We ran r2SCAN+rVV10 on the reaction Si2H6(g) → SiH3* + SiH3* (dissociative adsorption; SiH3 goes to the P atom and SiH3 to the In atom) at the two atoms of one dimer (bare In and bare P) on (2×4) mixed-dimer phase of the bare InP(001) surface (2.77 nm² cell) and found that its length of the newly formed Si-P bond in the product is 2.23 Å and its length of the newly formed Si-In bond in the product is 2.78 Å.